Computed values

Task: estimate the r2SCAN+rVV10 result for the etch step CH3F(g) → CH3 (on 1 Sb) + F (on 1 Ga) (CH3F breaking its C-F bond) on bare GaSb(110) (1.58 nm² cell).
Answer: fluorine–carbon separation in the transition state for the bond that breaks 1.80 Å and transition-state imaginary frequency ν‡ (lower limit) 483 cm^-1

Q: What does r2SCAN+rVV10 give for the etch step CHF3(g) → CF2 (near the surface, with no covalent bond to it) + F (on 1 Ti) + H (on 1 O), with the surface's Ti-O parted (CHF3 breaking its C-F bond) on bare TiO2 anatase (001) (A = 1.28 nm² per surface cell) (remark: other bonds change too; the saddle covers only a later part of the step; the surface is metastable, as it has a lower form)?
A: The interatomic F-C distance in the activated complex (bond cleaved by the reaction) is 1.86 Å and the ν_imag of the transition state (lower bound) is 511 cm^-1.